First-principles data

rutile GeO2 in P42/mnm, Cr on Ge's site, net spin 2 μB at charge 0 and 3 μB at charge -1 by HSE (remark: such values missed their lab check) => structural relaxation energy of the q = 0 state from the atomic positions of the q = -1 state 0.86 eV, Huang–Rhys factor on the q = 0 potential energy surface, starting from the q = -1 structure 11, 1D effective phonon energy ħΩ, charge 0, 0/-1 CCD 77 meV, structural relaxation energy of the q = -1 state from the atomic positions of the q = 0 state 0.88 eV, Huang–Rhys factor on the q = -1 potential energy surface, starting from the q = 0 structure 11, 1D effective phonon energy ħΩ, charge -1, 0/-1 CCD 77 meV
amorphous mixed oxide of indium, gallium and zinc in the atomic proportions 1:3:2, O atom (neighbours Ga at 1.82 Å (which has 4 O), Ga at 1.83 Å (4 O), Zn at 1.97 Å (4 O)), pristine, quenched model 5, 1 eV broadening, energies calibrated against the measured ZnO peak by r2SCAN with half a core hole (remark: such values missed their lab check; a learned potential made the glass) => O K-edge absorption onset at a cross section of 0.25 Mb 533.17 eV, spectral centroid Ec of the oxygen K-edge absorption in the range 528 to 548 eV 539.27 eV, energy position of peak 1 of 2 in the O K-edge X-ray absorption near-edge structure 537.0 eV, absorption peak position E_peak at the O K edge (peak 2 of 2) 546.2 eV